DFT results

We ran HSE06 + transition-state theory with r²SCAN prefactors on interstitial H in amorphous In-Ga-Zn oxide (In:Ga:Zn = 2:1:2) (mean over samples) (remark: a learned potential made the glass; the activation energy is too high, to judge by measurements) and found that its log10 of the defect's diffusivity in cm²/s (charge +1, at 100 °C) is -18.0.